Computed values

Pd₂B(101) (Pnnm) grown on GaN(112̄0) (P6₃mc); r2SCAN+rVV10 (remark: this method failed a lab check: work of separation); separation work: 1.80 J/m2
TiAl(110) (P4/mmm) grown on Ga₂AsP(100) (P4̄m2) [zincblende (110)]; r2SCAN+rVV10 (remark: this method failed a lab check: work of separation); separation work: 1.91 J/m2